First-principles data

Task: estimate the r²SCAN result for Pd3As2 (space group Ibam, orthorhombic).
Answer: interband ε2 (3 eV) 13 and interband ε2 (5 eV) 6.4

Q: What does r²SCAN give for NbMo (space group Cmmm, orthorhombic)?
A: The interband ε2 (3 eV) is 18 and the interband ε2 (5 eV) is 20.

Task: estimate the r²SCAN result for CaIrAl6 (space group P4/mmm).
Answer: interband ε2 (0.5 eV) 96, interband ε2 (0.75 eV) 50, interband ε2 (1 eV) 28, interband ε2 (1.25 eV) 17, interband ε2 (1.5 eV) 15 and interband ε2 (2 eV) 12

Q: What does r²SCAN give for La2Pt3Ga5 (space group Ibam, orthorhombic)?
A: The interband ε2 (3 eV) is 12 and the interband ε2 (5 eV) is 9.0.